First-principles data

compound, space group, functional, theoretical E_gap [eV], measured
AcRu2Ga2, I4/mmm, DFT (r2SCAN), 0.00, -
K3Al2F9, R3m, hybrid DFT (HSE06), 9.39, -
rhombohedral Bi2Se3, R-3m, evGW0, 0.81, band gap = 0.29 eV
Co4Zn, P41212, DFT (r2SCAN), 0.00, -
ordered CaBr0.5Cl1.5, I212121, DD-r²SCANH with spin-orbit coupling, 7.56, -
BaGeF6, R-3, hybrid DFT (HSE06), 8.69, -
TaSbO3, F-43m, hybrid DFT (HSE06), 1.32, -
PtAc6I10, P-1, hybrid DFT (HSE06), 0.64, -